Relaxed structures from a DFT study of the reaction Si2Cl6(g) → SiCl3* + SiCl3* (dissociative adsorption) at neighbouring atoms of two dimers in one row (bare Si and bare Si) on otherwise H-covered Si(001)-2×1

They can include metastable forms and reference structures, such as a clean host or a free molecule. Learned potentials proposed many of the starting structures, and made any amorphous part.

A slab (Cl6H46Si114), relaxed in r2SCAN+rVV10 with the first 64 atoms held:
166
Lattice="15.3748 0 0 0 15.3748 0 0 0 25" pbc="T T F"
H 1.922 0.789 6
H 5.766 0.789 6
H 9.609 0.789 6
H 13.453 0.789 6
H 1.922 3.055 6
H 5.766 3.055 6
H 9.609 3.055 6
H 13.453 3.055 6
H 1.922 4.633 6
H 5.766 4.633 6
H 9.609 4.633 6
H 13.453 4.633 6
H 1.922 6.899 6
H 5.766 6.899 6
H 9.609 6.899 6
H 13.453 6.899 6
H 1.922 8.476 6
H 5.766 8.476 6
H 9.609 8.476 6
H 13.453 8.476 6
H 1.922 10.742 6
H 5.766 10.742 6
H 9.609 10.742 6
H 13.453 10.742 6
H 1.922 12.32 6
H 5.766 12.32 6
H 9.609 12.32 6
H 13.453 12.32 6
H 1.922 14.586 6
H 5.766 14.586 6
H 9.609 14.586 6
H 13.453 14.586 6
Si 1.922 1.922 6.968
Si 5.766 1.922 6.968
Si 9.609 1.922 6.968
Si 13.453 1.922 6.968
Si 1.922 5.766 6.968
Si 5.766 5.766 6.968
Si 9.609 5.766 6.968
Si 13.453 5.766 6.968
Si 1.922 9.609 6.968
Si 5.766 9.609 6.968
Si 9.609 9.609 6.968
Si 13.453 9.609 6.968
Si 1.922 13.453 6.968
Si 5.766 13.453 6.968
Si 9.609 13.453 6.968
Si 13.453 13.453 6.968
Si 0 1.922 8.327
Si 3.844 1.922 8.327
Si 7.687 1.922 8.327
Si 11.531 1.922 8.327
Si 0 5.766 8.327
Si 3.844 5.766 8.327
Si 7.687 5.766 8.327
Si 11.531 5.766 8.327
Si 0 9.609 8.327
Si 3.844 9.609 8.327
Si 7.687 9.609 8.327
Si 11.531 9.609 8.327
Si 0 13.453 8.327
Si 3.844 13.453 8.327
Si 7.687 13.453 8.327
Si 11.531 13.453 8.327
Si 3.874 -0.001 9.681
Si 11.57 0 9.675
Si 15.344 -0.001 9.683
Si 3.88 3.846 9.686
Si 7.654 3.845 9.683
Si 11.569 3.845 9.678
Si 15.35 3.844 9.68
Si 3.877 7.688 9.688
Si 7.652 7.688 9.69
Si 11.556 7.688 9.688
Si 15.34 7.688 9.686
Si 3.878 11.529 9.69
Si 7.648 11.531 9.686
Si 11.558 11.528 9.685
Si 15.345 11.532 9.681
Si 7.652 15.373 9.683
Si 9.614 3.845 10.946
Si 9.616 15.373 10.939
Si 1.922 0.001 10.958
Si 1.927 3.847 10.959
Si 1.921 7.688 10.961
Si 9.603 7.688 10.974
Si 1.922 11.532 10.962
Si 9.6 11.525 10.962
Si 13.453 0 11.12
Si 5.768 3.848 11.133
Si 13.461 3.843 11.112
Si 5.765 7.689 11.14
Si 13.446 7.686 11.126
Si 5.767 11.528 11.142
Si 13.454 11.534 11.114
Si 5.759 15.371 11.122
Si 9.621 1.918 12.247
Si 1.925 1.924 12.272
Si 1.928 5.767 12.278
Si 9.616 5.755 12.278
Si 1.917 9.609 12.277
Si 9.589 9.611 12.299
Si 1.922 13.456 12.276
Si 9.618 13.457 12.259
Si 5.761 1.917 12.521
Si 13.461 1.926 12.512
Si 5.769 5.769 12.547
Si 13.462 5.756 12.518
Si 13.447 9.618 12.514
Si 5.752 13.457 12.536
Si 13.448 13.451 12.518
Si 5.753 9.605 12.558
Si 7.807 1.914 13.726
Si 11.432 1.925 13.739
Si 7.804 13.482 13.738
Si 0.109 1.926 13.76
Si 3.733 1.923 13.77
Si 7.811 5.744 13.784
Si 11.438 5.741 13.76
Si 0.111 5.763 13.766
Si 3.734 5.771 13.784
Si 0.094 9.606 13.759
Si 3.715 9.614 13.79
Si 7.781 9.606 13.824
Si 11.421 9.632 13.762
Si 0.097 13.459 13.755
Si 3.722 13.452 13.788
Si 11.421 13.453 13.764
Si 0.702 0.003 14.98
Si 3.108 0.007 14.991
Si 8.438 0.019 14.968
Si 10.836 0.012 14.966
Si 0.717 3.843 14.988
Si 3.126 3.843 14.994
Si 8.406 3.803 14.982
Si 10.818 3.822 14.987
Si 0.701 7.688 14.986
Si 3.109 7.69 15.004
Si 8.475 7.662 15.002
Si 10.881 7.686 14.952
Si 0.68 11.533 14.971
Si 3.078 11.534 14.998
Si 10.809 11.544 15.014
Si 8.392 11.569 14.981
H 7.819 3.738 16.348
H 11.42 7.705 16.342
H 0.16 0.004 16.371
H 3.621 0.028 16.392
H 11.37 0.015 16.359
H 7.938 0.063 16.369
H 0.176 3.841 16.379
H 3.659 3.838 16.388
H 11.381 3.79 16.366
H 0.155 7.688 16.375
H 3.629 7.695 16.402
H 0.138 11.534 16.362
H 3.543 11.529 16.409
H 11.334 11.544 16.41
Cl 5.867 13.42 16.798
Si 7.2 11.858 16.979
Si 8.235 7.318 17.299
Cl 6.008 10.237 17.38
Cl 9.427 5.727 17.829
Cl 6.346 6.84 17.927
Cl 8.989 8.89 18.376
Cl 8.372 12.314 18.59
